Calculated properties

- BiCo3Li2O8 (space group R-3m): r2SCAN+U magnetic moment 0.0 μB per atom
- scheelite GeO4Zr: r²SCAN density 6.02 g/cm³, energy above competing phases -15 meV/atom, cohesive energy 6.29 eV/atom
- AsCuNa2 (space group Cmcm): HSEsol calculated least direct gap 1.33 eV, calculated band gap with spin-orbit coupling 1.22 eV, density 3.72 g/cm³, energy above competing phases -33 meV/atom
- Cu12La2Ni5 (space group R-3m): r²SCAN density 8.59 g/cm³, energy above competing phases 27 meV/atom, cohesive energy 4.21 eV/atom, states at Fermi level 0.44 per eV per atom
- AlCdInTe4 (space group I-4), temperature: 900, carriers: electrons, doping: 19: phonons at Γ and the response to a field (r2SCAN+rVV10) static permittivity, as AMSET was given it 10.7, polar phonon's effective energy 21 meV
- Cu2F9Fe (space group P-3m1): r2SCAN+U calculated least direct gap 1.79 eV
- MgCd4Se5 (space group I-4): AMSET without the carriers' screening of phonons (r2SCAN's bands fitted to HSE06's, with spin-orbit coupling) mobility of electrons at 600 K by AMSET 108 cm²/(V s), peak power factor with electrons at 600 K by AMSET 3.6 μW/(cm K²), Seebeck coefficient with 10¹⁹ electrons per cm³ at 600 K by AMSET -160 μV/K, peak figure of merit with electrons at 600 K for an assumed lattice 0.18, mobility of electrons at 600 K by AMSET along the second-best axis 108 cm²/(V s), rate at which polar phonons scatter electrons in the pure crystal at 600 K 100.2 per ps
- Bi2CoO6 (space group P321): r²SCAN density 8.55 g/cm³, energy above competing phases 24 meV/atom, cohesive energy 4.01 eV/atom, states at Fermi level 0.40 per eV per atom
- GaAlN2 (space group P3m1), (11-20) surface: r²SCAN surface energy 2.2 J/m²
- Ho2I2Si (space group R-3m): HSE06+D3 lattice thermal conductivity along a at 300 K by the Boltzmann equation in HSE06 8.02 W/(m K), lattice thermal conductivity along b at 300 K by the Boltzmann equation in HSE06 8.02 W/(m K), lattice thermal conductivity along c at 300 K by the Boltzmann equation in HSE06 1.75 W/(m K), share of the heat-carrying phonons' scattering that is by four-phonon collisions at 300 K by the Boltzmann equation in HSE06 12.7 %, lattice thermal conductivity in its best direction at 300 K by the Boltzmann equation in HSE06 8.02 W/(m K), free path beyond which half of the heat is carried at 300 K by the Boltzmann equation in HSE06 29.5 nm
- Sc3Zr2N4 (space group C2/m): GGA-PBEsol phonon-limited resistivity at 300 K 35 μΩ cm
- P2Ru2Th (space group Pnma): r²SCAN formation energy -1.1 eV per atom
- MgPo (space group F-43m): r2SCAN+rVV10 volume 36 Å³ per atom
- BFeMn (space group C2/m), (100) surface plane: r²SCAN surface energy 2.3 J/m²
- MnNi4 (space group Cmmm), double counting: fixed, bands: r2scan, kelvin: 600: r2SCAN+DMFT at 600 K with a fixed double counting resistivity's change with a tenth of the assumed scattering rate 25 %, paramagnet's power factor at 600 K by DMFT 2.7 μW/(cm K²), paramagnet's electronic thermal conductivity at 600 K by DMFT 24.9 W/(m K)
- K2Ta3Cl9 (space group C2/m), (001) surface: r²SCAN ionization energy 4.5 eV